First-principles data

Compound & Symmetry & Method & Result \\
\hline
Al2SiO2N2 & P4122 & r²SCAN & shear modulus 174 GPa; Young's modulus 425 GPa \\
tantalum vanadium sulfide Ta3V14S32 & P-3m1, #164 & HSE06 & calculated band gap 0.14 eV \\